Computed values

rhombohedral Pb4 S2 Se3 Sn1 (R-3m, rhombohedral) by HSE → cell volume per atom 27.8 Å^3/atom
B7NP6 (R3m) by GGA-PBEsol → formation energy from the elements -0.36 eV per atom
tetragonal intermetallic Sr₂CoPd₃Ga₄ (P-4m2, tetragonal) by PET-OMat-S (machine-learned potential) (remark: doubtful: it relaxed to a cell whose proportions differ from the given one's by over 8%; without LO-TO splitting) → highest-frequency Γ mode without LO–TO splitting 232 cm⁻¹
monoclinic lithium gallium hydride Li₃GaH₆ (C2/m, monoclinic) by GGA-PBEsol → formation energy from the elements -0.17 eV per atom
CO2-III (Cmce), at 6 GPa by rev-vdW-DF2 → calculated band gap 6.14 eV
orthorhombic Cs1 Po1 (Pbam, orthorhombic) by HSE → cell volume per atom 49.2 Å^3/atom
tetragonal intermetallic Ta₃Mn₂Ag (P4/mmm, tetragonal), on the lattice of Hf3Mn2Ag by vdW-DF2 → density of states within about 0.2 eV of the Fermi energy 0.860 states/eV per atom
tetragonal Ag1 Na1 O4 P1 Tl1 (I-4, tetragonal) by HSE → average electron effective mass 0.61 m_e